Calculated properties

K3Ta2SbO9 (P-3m1) by hybrid DFT (HSE06) -> theoretical minimum direct energy gap 4.748 eV
Co1 Si1 V1 (F-43m) by hybrid DFT (HSE06) -> theoretical minimum direct energy gap 1.926 eV
B2 Cd1 O6 Ti1 (R-3) by r2SCAN+rVV10 -> theoretical minimum direct energy gap 3.295 eV
Cl2 Li1 Tl1 (Cmcm), (010)-plane biaxial strain: +3% by SOGGA -> theoretical minimum direct energy gap 3.714 eV
chalcopyrite cadmium germanium diarsenide, uniaxial strain ∥ [110]: -1.5% by DFT (r2SCAN) -> theoretical minimum direct energy gap 0.182 eV; vs expt.: unstrained CdGeAs2 (chalcopyrite, I-42d): band gap 0.54 eV
MgIn2GeN4 (I-42m), -0.5% biaxial strain in the (100) plane by MS1 -> theoretical minimum direct energy gap 1.018 eV
Be2 Se5 Zn3 (R3m) by DD-r2SCANH+SOC -> theoretical minimum direct energy gap 3.414 eV
Li4HF3 (Pm-3m), +1.5% shear strain between [110] and [001] by hybrid DFT (HSE06) -> theoretical minimum direct energy gap 8.598 eV, strain-induced change in total energy 0.350 meV per atom, σ_shear 0.927 GPa